Simulation summary

beta-gallium sesquioxide, Al_{Ga}–Ca_{Ga}, charge +1, spin 1, on the Ga site with 6 O at a mean 2.00 Å and the Ga site with 6 O at a mean 2.00 Å, about C1 symmetry, nucleus: Ga with 6 O at 1.93 to 2.07 Å, 2.07 Å from the atom with the most spin; PBEsol on HSE06 geometries (remark: the isotropic part lacks core polarization); isotropic hyperfine parameter a(⁶⁹Ga) -19.8 MHz; b(⁶⁹Ga) (axial hf term, A∥ = a + 2b) -0.17 MHz
zinc-blende gallium monoarsenide, Cr_{Ga}, charge -1, spin 2, about Cs symmetry, nucleus: Ga with 4 As at 2.44 to 2.47 Å, 3.99 Å from the atom with the most spin, mean of 4 alike; DD-PBE0 on HSE06 geometries (remark: the isotropic part lacks core polarization); isotropic hyperfine parameter a(⁶⁹Ga) 27.7 MHz; b(⁶⁹Ga) (axial hf term, A∥ = a + 2b) 0.48 MHz
wurtzite gallium mononitride in P63mc, Pd_{Ga}, charge 0, spin 3/2, about C3v symmetry, nucleus: Ga with 4 N at 1.94 to 1.95 Å, 3.21 Å from the atom with the most spin, mean of 3 alike; DD-PBE0 on HSE06 geometries (remark: the isotropic part lacks core polarization); isotropic hyperfine parameter a(⁶⁹Ga) -7.26 MHz; b(⁶⁹Ga) (axial hf term, A∥ = a + 2b) 0.80 MHz
zinc-blende GaP in F-43m, O on P's site next to a vacancy of Ga, charge -1, spin 1/2, about C1 symmetry, nucleus: Ga with 4 P at 2.36 to 2.41 Å, 5.58 Å from the atom with the most spin; DD-PBE0 on HSE06 geometries (remark: the isotropic part lacks core polarization); isotropic hyperfine parameter a(⁶⁹Ga) 41.0 MHz; b(⁶⁹Ga) (axial hf term, A∥ = a + 2b) 8.76 MHz